Simulation summary

Q: What does vdW-DF3-opt2 give for BeRe2O8 (space group P-3m1)?
A: The mean atomic volume is 13.9 Å3/atom.

Task: estimate the r2SCAN result for ScZr4C4O (space group #139).
Answer: net magnetic moment μ 0.00 μB/atom

Task: estimate the r2SCAN result for HgAlSbTe (space group #25).
Answer: ΔE vs. competing phases 68 meV atom⁻¹

Task: estimate the r2SCAN result for a (101)-oriented surface of NaCa2Zn4N4F (space group #11).
Answer: surface energy per unit area 0.81 J m⁻²